First-principles data

| compound | symmetry | system | method | remark | result |
|---|---|---|---|---|---|
| ZrSnS$_{3}$Se | P3m1, no. 156 | - | vdW-DF2 | doubtful: it includes the strain energy of another functional's geometry | formation energy from the elements -1.00 eV/atom |
| PbTiO3 | R3m | - | HSEsol | - | theoretical energy band gap 3.30 eV |
| CdB$_{2}$I$_{8}$ | P-3m1, no. 164 | - | PBEsol+D3(BJ) | - | CBM effective mass 0.29 mₑ |
| B27 titanium monosilicide | - | - | RPBE | - | average volume per atom 15.2 Å3/atom |
| HfAlC$_{2}$ (hafnium aluminum carbide) | P4/mmm, no. 123 | - | PET-OMAD-S (machine-learned potential) | - | average volume per atom 11.3 Å3/atom |
| AgCu2Sn | P-6m2 | -1.6% biaxial strain in the (0001) plane | PET-OMAD-S (machine-learned potential) | - | average volume per atom 17.0 Å3/atom |
| Si$_{2}$GeSn | P3m1, no. 156 | ε$_{biax}$ = -3% in the (0001) plane | DFT-LDA | - | density of electronic states g(E) within roughly 0.2 eV on either side of the Fermi level 0.226 states/eV per atom; energy difference ΔE with respect to the unstrained lattice 17.64 meV/atom; mean in-plane stress (negative in compression) -4.176 GPa |
| Ga$_{5}$AlN$_{6}$ (gallium aluminum nitride) | P31m, no. 157 | uniaxial [11-20] strain of +1% | DFT-LDA | - | theoretical minimum direct band gap 1.990 eV |
| Ru$_{2}$Cu$_{3}$Al$_{3}$ intermetallic | P-6m2, no. 187 | - | DFT (PBE) | - | density of electronic states g(E) within roughly 0.2 eV on either side of the Fermi level 0.457 states/eV per atom |
| InGaAl4P6 | No. 21 | - | GW (G0W0@PBE) | - | theoretical minimum direct band gap 2.210 eV |
| CaCuOS | Pmmm, no. 47 | at 20 GPa | DFT (PBE) | - | d$_{max}$ from Ca to its first coordination shell 2.630 Å; volumetric strain -18.42 % |
| gadolinium indate | C2/m, no. 12 | fixed GdGaO$_{3}$ cell | DFT (PBE) | - | magnetic moment per atom 1.40 μB per atom |